Simulation summary

- (110)-oriented LiSi2N3 surface (space group Cmc2_1, No. 36): r²SCAN+rVV10 ionization energy 5.71 eV
- Lu4Zr3O12 (space group P-1), (111) surface: r²SCAN ionization energy 6.34 eV
- (100)-oriented CaSbO2Cl surface (space group P2_1/m, No. 11): r²SCAN+rVV10 ionization energy 6.73 eV
- Sr2Cu2O5 (space group Pna21), (110) surface: r²SCAN+U+rVV10 ionization energy 4.21 eV
- akimotoite (MgSiO3), (0001) face: r²SCAN ionization energy 5.22 eV
- Cd3Se2S (space group Cc), (010) surface: r²SCAN+rVV10 ionization energy 6.04 eV
- Li2SrSiTe4 (space group I-42m), (100) surface: r²SCAN ionization energy 5.83 eV
- (10-12)-oriented K3I2Br surface (space group P-3m1, No. 164): r²SCAN ionization energy 5.88 eV